Calculations on HgCoF2 (R-3m) (spins tetrahedral) with AM05 yield a density of electronic states g(E) within roughly 0.4 eV on either side of the Fermi level of 0.678 states/eV per atom, a largest on-site spin moment of 2.441 μ_B and a total energy relative to the calculation initialised with parallel magnetic moments of 111.0 meV per Co atom.

Calculations on GaIn2Sb3 (C2/m) (Immm order) with HSE12s yield a density of electronic states g(E) within roughly 0.4 eV on either side of the Fermi level of 0.514 states/eV per atom.

With r2SCAN, we obtain for Rh2UGe2 (Fmmm) a density of electronic states g(E) within roughly 0.4 eV on either side of the Fermi level of 0.703 states/eV per atom and a largest on-site spin moment of 2.494 μ_B.

With TM, we obtain for ordered ScZr3As0.5P1.5 (Amm2) a density of electronic states g(E) within roughly 0.4 eV on either side of the Fermi level of 0.625 states/eV per atom.

Calculations on AlNi6Mn5 (Immm) with r2SCAN yield a density of electronic states g(E) within roughly 0.4 eV on either side of the Fermi level of 0.513 states/eV per atom, a spin polarisation near the Fermi level of -36.73 % and a largest on-site spin moment of 3.870 μ_B.

Calculations on Co9WTa2 (R3m) (+1.5% biaxial strain in the (10-10) plane) with PBEsol yield a density of electronic states g(E) within roughly 0.4 eV on either side of the Fermi level of 1.014 states/eV per atom, a strain energy of 8.278 meV atom⁻¹ and an average in-plane stress (tensile positive) of 7.699 GPa.

Calculations on NiPtRu4 (Pm) (Amm2 order) with r2SCAN yield a density of electronic states g(E) within roughly 0.4 eV on either side of the Fermi level of 1.112 states/eV per atom.

With r2SCAN, we obtain for Cr5CuSe8 (F-43m) a density of electronic states g(E) within roughly 0.4 eV on either side of the Fermi level of 0.278 states/eV per atom, a spin polarisation near the Fermi level of 89.15 % and a largest on-site spin moment of 3.575 μ_B.

Calculations on YIrAgAl5 (C2/m) (-1% uniaxial strain along [010]) with r2SCAN+D3(BJ) yield a density of electronic states g(E) within roughly 0.4 eV on either side of the Fermi level of 0.308 states/eV per atom, a strain energy of 0.695 meV atom⁻¹ and a uniaxial tensile stress (negative in compression) of -1.375 GPa.

Calculations on IrMo (Pnma) (-2% uniaxial strain along [001]) with PBEsol yield a density of electronic states g(E) within roughly 0.4 eV on either side of the Fermi level of 0.758 states/eV per atom, a strain energy of 9.075 meV atom⁻¹ and a uniaxial tensile stress (negative in compression) of -9.593 GPa.

Calculations on Pd5Ti2Zr (I4/mmm) with r2SCAN+D3(BJ) yield a density of electronic states g(E) within roughly 0.4 eV on either side of the Fermi level of 0.642 states/eV per atom and an energy relative to the Imm2 ordering of 12.56 meV atom⁻¹.

With LDA, we obtain for AlSnGaNi2 (P21/m) a density of electronic states g(E) within roughly 0.4 eV on either side of the Fermi level of 0.259 states/eV per atom.

Calculations on Bi3Ca7O2 (I4/mmm) with PBEsol yield a density of electronic states g(E) within roughly 0.4 eV on either side of the Fermi level of 0.427 states/eV per atom, a Hill-averaged shear modulus GH of 23.34 GPa, a Hill Young's modulus EH of 59.47 GPa, an elastic stiffness coefficient c11 of 89.09 GPa, an elastic stiffness coefficient c12 of 34.44 GPa and an elastic stiffness coefficient c13 of 35.94 GPa.

Calculations on Pd8PtCa3 (R-3m) with AM05 yield a density of electronic states g(E) within roughly 0.4 eV on either side of the Fermi level of 0.624 states/eV per atom.

Calculations on Y3Ba7S2 (Cmmm) with PBEsol yield a density of electronic states g(E) within roughly 0.4 eV on either side of the Fermi level of 1.710 states/eV per atom, a Hill-averaged shear modulus GH of 11.07 GPa, a Hill Young's modulus EH of 28.08 GPa, a polycrystalline Poisson's ratio ν (Hill average) of 0.268, a longitudinal acoustic velocity (polycrystalline average) of 2.925 km s⁻¹ and a transverse acoustic velocity vT in polycrystalline form of 1.647 km s⁻¹.

Calculations on AlRu4Nb2Ti (R-3m) (R-3m order with 50% unlike pairs) with SG4 yield a density of electronic states g(E) within roughly 0.4 eV on either side of the Fermi level of 0.563 states/eV per atom.

Calculations on RhIrMn3Se8 (Cm) (at 4 GPa) with HSE06 (remark: not the ground state) yield a density of electronic states g(E) within roughly 0.4 eV on either side of the Fermi level of 0.215 states/eV per atom, a spin polarisation near the Fermi level of 86.41 % and a largest on-site spin moment of 4.162 μ_B.

With r2SCAN, we obtain for Nb2ScO6 (P21) a density of electronic states g(E) within roughly 0.4 eV on either side of the Fermi level of 0.377 states/eV per atom and an energy relative to the P21/c ordering of 1.002 meV atom⁻¹.

With r2SCAN-L, we obtain for Nb5BaO8 (P4/m) a density of electronic states g(E) within roughly 0.4 eV on either side of the Fermi level of 0.182 states/eV per atom.

With HSE06, we obtain for ordered Ga2.5Al0.5NSb2 (P3m1) (on the lattice of Ga5AlN2As4) a density of electronic states g(E) within roughly 0.4 eV on either side of the Fermi level of 0.107 states/eV per atom.

Calculations on Mo3SnS6Te2 (P3m1) with HSE06+D3(BJ) yield a density of electronic states g(E) within roughly 0.4 eV on either side of the Fermi level of 0.051 states/eV per atom.

With N12, we obtain for ordered ScHf0.5Zr1.5Al3 (P1) a density of electronic states g(E) within roughly 0.4 eV on either side of the Fermi level of 0.777 states/eV per atom.

Calculations on MoZrSi (Pnma) (-0.75% biaxial strain in the (001) plane) with vdW-DF3-opt1 yield a density of electronic states g(E) within roughly 0.4 eV on either side of the Fermi level of 0.483 states/eV per atom.

Calculations on Y6AsP4Bi (C2/m) with MS2 yield a density of electronic states g(E) within roughly 0.4 eV on either side of the Fermi level of 0.126 states/eV per atom.

With HSE06, we obtain for CdMnTi2C (I4/mmm) (on the lattice of Sc2MnCdC) a density of electronic states g(E) within roughly 0.4 eV on either side of the Fermi level of 0.460 states/eV per atom, a spin polarisation near the Fermi level of 19.03 % and a largest on-site spin moment of 3.654 μ_B.

With r2SCAN, we obtain for In2AuCuPd6 (P-1) (+1.6% biaxial strain in the (001) plane) a density of electronic states g(E) within roughly 0.4 eV on either side of the Fermi level of 0.389 states/eV per atom, a strain energy of 6.327 meV atom⁻¹ and an average in-plane stress (tensile positive) of 3.801 GPa.

With LDA, we obtain for Zn6GeO8 (Fm-3m) (at 6 GPa) a density of electronic states g(E) within roughly 0.4 eV on either side of the Fermi level of 0.213 states/eV per atom.

With WC, we obtain for Pb3Ru4Mn (I4/mmm) a density of electronic states g(E) within roughly 0.4 eV on either side of the Fermi level of 0.636 states/eV per atom and a largest on-site spin moment of 3.395 μ_B.

Calculations on V3Se (I-42m) with HSE06 yield a density of electronic states g(E) within roughly 0.4 eV on either side of the Fermi level of 0.563 states/eV per atom.

Calculations on W2Al2O7 (C2/m) with PBEsol yield a density of electronic states g(E) within roughly 0.4 eV on either side of the Fermi level of 0.239 states/eV per atom.

Calculations on W17O47 (P2/m) with PBEsol yield a density of electronic states g(E) within roughly 0.4 eV on either side of the Fermi level of 0.218 states/eV per atom.

Calculations on MnGa4CuSe8 (R3m) with mBEEF yield a density of electronic states g(E) within roughly 0.4 eV on either side of the Fermi level of 0.172 states/eV per atom, a spin polarisation near the Fermi level of 64.79 % and a largest on-site spin moment of 3.899 μ_B.